Simulation summary

With DFT (r2SCAN), we obtain for a Ga atom (bonded to 6 O; 3.79 Å from the defect) at interstitial H (charge +1; as a hydroxyl; nearest metals In at 2.6 Å, Ga at 2.6 Å, In at 2.8 Å, In at 3.1 Å and In at 3.1 Å) in amorphous In-Ga-Zn oxide (In:Ga:Zn = 3:2:1) (remark: not checked against measurements; a learned potential made the glass; includes a lasting rearrangement of the glass; without the cell's charged background, about 0.2 eV higher per unit of positive charge; with the core hole its sign may differ) an initial-state Ga 1s binding-energy shift (relative to its element's mean in the defect-free film) of -0.30 eV and an initial-state Ga 1s binding-energy shift (relative to the same atom without the defect) of -0.03 eV.

Calculations on a Ga atom (neighbours O at 1.81, 1.82 and 1.88 Å; H at 1.66 Å; nearest metal Ga at 3.01 Å; 1.66 Å from the defect) at an O vacancy holding two H (charge +2; as one H on metal and a hydroxyl; the missing O was bonded to 2 In and 1 Ga; nearest metals Ga at 1.9 Å, In at 2.3 Å, In at 2.3 Å, Ga at 3.6 Å and In at 3.7 Å) in indium gallium oxide (amorphous, 1 In per 1 Ga) with DFT (r2SCAN) (remark: not checked against measurements; a learned potential made the glass; without the cell's charged background, about 0.2 eV higher per unit of positive charge; with the core hole its sign may differ) yield an initial-state Ga 1s binding-energy shift (relative to its element's mean in the defect-free film) of 0.44 eV and an initial-state Ga 1s binding-energy shift (relative to the same atom without the defect) of 0.57 eV.

With DFT (r2SCAN), we obtain for a Ga atom (bonded to 4 O; to 5 O without the defect; 2.57 Å from the defect) at an O vacancy (charge +2; the missing O was bonded to 1 In, 1 Ga and 2 Zn; nearest metals Zn at 2.1 Å, Zn at 2.1 Å, In at 2.4 Å, Ga at 2.6 Å and In at 3.0 Å) in amorphous In-Ga-Zn-O (In:Ga:Zn = 2:1:3) (remark: not checked against measurements; a learned potential made the glass; without the cell's charged background, about 0.2 eV higher per unit of positive charge; with the core hole its sign may differ) an initial-state Ga 1s binding-energy shift (relative to its element's mean in the defect-free film) of -0.09 eV and an initial-state Ga 1s binding-energy shift (relative to the same atom without the defect) of -0.14 eV.

Calculations on a Ga atom (neighbours O at 1.85, 1.86 and 1.87 Å; H at 1.57 Å; nearest metal Ga at 3.03 Å; 1.57 Å from the defect) at interstitial H (charge -1; as H on metal; nearest metals Ga at 1.6 Å, Ga at 2.4 Å, Zn at 2.4 Å, Ga at 2.8 Å and Zn at 2.9 Å) in amorphous In-Ga-Zn-O (In:Ga:Zn = 1:3:2) with DFT (r2SCAN) (remark: not checked against measurements; a learned potential made the glass; usually not the lowest form at this charge; includes a lasting rearrangement of the glass; without the cell's charged background, about 0.2 eV higher per unit of positive charge; with the core hole its sign may differ) yield an initial-state Ga 1s binding-energy shift (relative to its element's mean in the defect-free film) of 0.24 eV and an initial-state Ga 1s binding-energy shift (relative to the same atom without the defect) of 0.33 eV.

With DFT (r2SCAN), we obtain for a Ga atom (bonded to 4 O; 3.87 Å from the defect) (the lower in shift of 2 such) at an O vacancy holding one H (charge +1; as H on metal; the missing O was bonded to 2 In and 1 Zn; nearest metals Zn at 1.8 Å, In at 2.1 Å, In at 2.1 Å, Ga at 3.3 Å and Zn at 3.5 Å) in InGaZnO₄ (amorphous, quench rate = 3 K/ps) (remark: not checked against measurements; a learned potential made the glass; without the cell's charged background, about 0.2 eV higher per unit of positive charge; with the core hole its sign may differ) an initial-state Ga 1s binding-energy shift (relative to its element's mean in the defect-free film) of -0.51 eV and an initial-state Ga 1s binding-energy shift (relative to the same atom without the defect) of 0.05 eV.

Calculations on a Ga atom (bonded to 5 O and 1 H; to 5 O without the defect; 1.84 Å from the defect) at an O vacancy holding one H (charge -1; as H on metal; the missing O was bonded to 2 In and 2 Ga; nearest metals Ga at 1.9 Å, Ga at 2.4 Å, In at 2.5 Å, In at 2.6 Å and In at 2.7 Å) in indium gallium oxide (amorphous, 1 In per 2 Ga) with DFT (r2SCAN) (remark: not checked against measurements; a learned potential made the glass; metals trap two of the electrons, and in HSE06 such forms are almost never as stable as charge +1; without the cell's charged background, about 0.2 eV higher per unit of positive charge; with the core hole its sign may differ) yield an initial-state Ga 1s binding-energy shift (relative to its element's mean in the defect-free film) of -0.11 eV and an initial-state Ga 1s binding-energy shift (relative to the same atom without the defect) of 0.13 eV.

Calculations on a Ga atom (bonded to 4 O; 2.55 Å from the defect) at interstitial H (charge -1; as a hydroxyl; nearest metals Zn at 2.5 Å, Ga at 2.6 Å, Zn at 2.6 Å, Zn at 2.6 Å and Zn at 2.6 Å) in amorphous Ga-Zn oxide (Ga:Zn = 1:1) with DFT (r2SCAN) (remark: not checked against measurements; a learned potential made the glass; it may ionize in a larger cell; metals trap two of the electrons, and in HSE06 such forms are almost never as stable as charge +1; includes a lasting rearrangement of the glass; without the cell's charged background, about 0.2 eV higher per unit of positive charge; with the core hole its sign may differ) yield an initial-state Ga 1s binding-energy shift (relative to its element's mean in the defect-free film) of 0.34 eV and an initial-state Ga 1s binding-energy shift (relative to the same atom without the defect) of 0.16 eV.

Calculations on a Ga atom (bonded to 5 O; 3.72 Å from the defect) at interstitial H (charge -1; as a hydroxyl; nearest metals Ga at 2.4 Å, Ga at 2.6 Å, Ga at 2.7 Å, Ga at 2.8 Å and Ga at 2.9 Å) in amorphous Ga₂O₃ with DFT (r2SCAN) (remark: not checked against measurements; a learned potential made the glass; metals trap two of the electrons, and in HSE06 such forms are almost never as stable as charge +1; includes a lasting rearrangement of the glass; without the cell's charged background, about 0.2 eV higher per unit of positive charge; with the core hole its sign may differ) yield an initial-state Ga 1s binding-energy shift (relative to its element's mean in the defect-free film) of -0.23 eV and an initial-state Ga 1s binding-energy shift (relative to the same atom without the defect) of -0.03 eV.

Calculations on a Ga atom (bonded to 4 O; 3.72 Å from the defect) at interstitial H (charge -1; as H on metal; nearest metals Ga at 1.6 Å, Zn at 1.7 Å, Ga at 2.5 Å, Ga at 3.0 Å and In at 3.0 Å) in amorphous In-Ga-Zn oxide (In:Ga:Zn = 2:3:1) with DFT (r2SCAN) (remark: not checked against measurements; a learned potential made the glass; usually not the lowest form at this charge; includes a lasting rearrangement of the glass; without the cell's charged background, about 0.2 eV higher per unit of positive charge; with the core hole its sign may differ) yield an initial-state Ga 1s binding-energy shift (relative to its element's mean in the defect-free film) of 0.17 eV and an initial-state Ga 1s binding-energy shift (relative to the same atom without the defect) of -0.09 eV.

Calculations on a Ga atom (bonded to 4 O; 3.10 Å from the defect) at an O vacancy (charge 0; the missing O was bonded to 2 In and 1 Ga; nearest metals In at 1.7 Å, In at 1.7 Å, Ga at 2.6 Å, Ga at 3.1 Å and Ga at 3.3 Å) in amorphous In-Ga oxide (In:Ga = 2:1) with DFT (r2SCAN) (remark: not checked against measurements; a learned potential made the glass; it may ionize in a larger cell; with the core hole its sign may differ) yield an initial-state Ga 1s binding-energy shift (relative to its element's mean in the defect-free film) of -0.50 eV and an initial-state Ga 1s binding-energy shift (relative to the same atom without the defect) of -0.50 eV.

Calculations on a Ga atom (bonded to 5 O; 3.99 Å from the defect) at an O vacancy holding one H (charge -1; as H on metal; the missing O was bonded to 3 In and 1 Zn; nearest metals In at 1.7 Å, In at 2.0 Å, In at 2.3 Å, In at 3.5 Å and In at 3.9 Å) in amorphous In-Ga-Zn oxide (In:Ga:Zn = 10:1:1) with DFT (r2SCAN) (remark: not checked against measurements; a learned potential made the glass; it may ionize in a larger cell; metals trap two of the electrons, and in HSE06 such forms are almost never as stable as charge +1; without the cell's charged background, about 0.2 eV higher per unit of positive charge; with the core hole its sign may differ) yield an initial-state Ga 1s binding-energy shift (relative to its element's mean in the defect-free film) of 0.30 eV and an initial-state Ga 1s binding-energy shift (relative to the same atom without the defect) of 0.06 eV.

Calculations on a Ga atom (bonded to 4 O; 2.60 Å from the defect) at interstitial H (charge -1; as a hydroxyl; nearest metals Zn at 2.6 Å, Zn at 2.6 Å, Ga at 2.6 Å, Ga at 2.6 Å and In at 2.9 Å) in amorphous In-Ga-Zn-O (In:Ga:Zn = 1:1:2) with DFT (r2SCAN) (remark: not checked against measurements; a learned potential made the glass; metals trap two of the electrons, and in HSE06 such forms are almost never as stable as charge +1; includes a lasting rearrangement of the glass; without the cell's charged background, about 0.2 eV higher per unit of positive charge; with the core hole its sign may differ) yield an initial-state Ga 1s binding-energy shift (relative to its element's mean in the defect-free film) of 0.04 eV and an initial-state Ga 1s binding-energy shift (relative to the same atom without the defect) of -0.34 eV.

Calculations on a Ga atom (neighbours O at 1.83, 1.88 and 1.89 Å; H at 1.71 Å; nearest metal Zn at 2.63 Å; 1.71 Å from the defect) at an O vacancy holding two H (charge +2; as one H on metal and a hydroxyl; the missing O was bonded to 1 In, 1 Ga and 1 Zn; nearest metals Ga at 1.8 Å, Zn at 2.1 Å, In at 2.1 Å, Ga at 3.0 Å and Zn at 3.6 Å) in amorphous In-Ga-Zn-O (In:Ga:Zn = 2:1:1) with DFT (r2SCAN) (remark: not checked against measurements; a learned potential made the glass; includes a lasting rearrangement of the glass; without the cell's charged background, about 0.2 eV higher per unit of positive charge; with the core hole its sign may differ) yield an initial-state Ga 1s binding-energy shift (relative to its element's mean in the defect-free film) of 0.66 eV and an initial-state Ga 1s binding-energy shift (relative to the same atom without the defect) of 0.49 eV.

With DFT (r2SCAN), we obtain for a Ga atom (bonded to 4 O; to 5 O without the defect; 2.96 Å from the defect) at interstitial H (charge +1; as a hydroxyl; nearest metals Ga at 2.4 Å, Zn at 2.7 Å, Zn at 2.8 Å, Zn at 2.9 Å and Ga at 3.0 Å) in amorphous In-Ga-Zn-O (In:Ga:Zn = 3:1:1) (remark: not checked against measurements; a learned potential made the glass; without the cell's charged background, about 0.2 eV higher per unit of positive charge; with the core hole its sign may differ) an initial-state Ga 1s binding-energy shift (relative to its element's mean in the defect-free film) of 0.07 eV and an initial-state Ga 1s binding-energy shift (relative to the same atom without the defect) of 0.05 eV.

With DFT (r2SCAN), we obtain for a Ga atom (bonded to 4 O; 2.91 Å from the defect) at interstitial H (charge +1; as a hydroxyl; nearest metals Ga at 2.3 Å, Zn at 2.5 Å, In at 2.6 Å, In at 2.9 Å and Ga at 2.9 Å) in amorphous In-Ga-Zn-O (In:Ga:Zn = 1:3:6) (remark: not checked against measurements; a learned potential made the glass; without the cell's charged background, about 0.2 eV higher per unit of positive charge; with the core hole its sign may differ) an initial-state Ga 1s binding-energy shift (relative to its element's mean in the defect-free film) of 0.25 eV and an initial-state Ga 1s binding-energy shift (relative to the same atom without the defect) of 0.14 eV.

With DFT (r2SCAN), we obtain for a Ga atom (bonded to 4 O; 2.84 Å from the defect) at an O vacancy holding two H (charge +2; as one H on metal and a hydroxyl; the missing O was bonded to 1 In and 2 Ga; nearest metals In at 1.8 Å, Ga at 1.8 Å, Ga at 2.7 Å, Ga at 2.9 Å and Ga at 3.5 Å) in indium gallium oxide (amorphous, 3 In per 1 Ga) (remark: not checked against measurements; a learned potential made the glass; without the cell's charged background, about 0.2 eV higher per unit of positive charge; with the core hole its sign may differ) an initial-state Ga 1s binding-energy shift (relative to its element's mean in the defect-free film) of 0.06 eV and an initial-state Ga 1s binding-energy shift (relative to the same atom without the defect) of 0.28 eV.

Calculations on a Ga atom (bonded to 4 O; 3.97 Å from the defect) (the lower in shift of 2 such) at an O vacancy holding one H (charge -1; as H on metal; the missing O was bonded to 4 Zn; nearest metals Zn at 1.5 Å, Zn at 1.7 Å, In at 2.1 Å, Zn at 2.7 Å and Zn at 3.3 Å) in amorphous In-Ga-Zn-O (In:Ga:Zn = 1:1:4) with DFT (r2SCAN) (remark: not checked against measurements; a learned potential made the glass; it may ionize in a larger cell; metals trap two of the electrons, and in HSE06 such forms are almost never as stable as charge +1; without the cell's charged background, about 0.2 eV higher per unit of positive charge; with the core hole its sign may differ) yield an initial-state Ga 1s binding-energy shift (relative to its element's mean in the defect-free film) of -0.18 eV and an initial-state Ga 1s binding-energy shift (relative to the same atom without the defect) of -0.02 eV.

With DFT (r2SCAN), we obtain for a Ga atom (bonded to 5 O; 3.29 Å from the defect) at interstitial H (charge -1; as a hydroxyl; nearest metals Ga at 2.4 Å, Ga at 2.5 Å, Ga at 2.9 Å, In at 3.1 Å and Ga at 3.3 Å) in amorphous In-Ga-Zn oxide (In:Ga:Zn = 1:4:1) (remark: not checked against measurements; a learned potential made the glass; metals trap two of the electrons, and in HSE06 such forms are almost never as stable as charge +1; without the cell's charged background, about 0.2 eV higher per unit of positive charge; with the core hole its sign may differ) an initial-state Ga 1s binding-energy shift (relative to its element's mean in the defect-free film) of 0.19 eV and an initial-state Ga 1s binding-energy shift (relative to the same atom without the defect) of 0.22 eV.

With DFT (r2SCAN), we obtain for a Ga atom (bonded to 4 O; 2.37 Å from the defect) at an O vacancy holding one H (charge +1; as H on metal; the missing O was bonded to 2 Ga and 2 Zn; nearest metals Ga at 1.8 Å, Zn at 2.1 Å, Ga at 2.4 Å, Zn at 2.6 Å and Ga at 3.4 Å) in gallium zinc oxide (amorphous, 2 Ga per 1 Zn) (remark: not checked against measurements; a learned potential made the glass; without the cell's charged background, about 0.2 eV higher per unit of positive charge; with the core hole its sign may differ) an initial-state Ga 1s binding-energy shift (relative to its element's mean in the defect-free film) of 0.33 eV and an initial-state Ga 1s binding-energy shift (relative to the same atom without the defect) of 0.51 eV.

With DFT (r2SCAN), we obtain for a Ga atom (neighbours O at 1.90, 1.96, 1.98, 2.05, 2.09 and 2.11 Å; nearest metal In at 3.01 Å) in amorphous In-Ga-Zn oxide (In:Ga:Zn = 4:1:1) (defect-free, quenched sample 3) (remark: not checked against measurements; a learned potential made the glass) an initial-state Ga 1s binding-energy shift (relative to its element's mean in the defect-free film) of -0.09 eV.